Simulation summary

[rev-vdW-DF2] SnO [Cmc21], at 4 GPa: maximum distance from O to its first-shell neighbors = 2.412 angstrom, volume strain ε_V = -10.80 %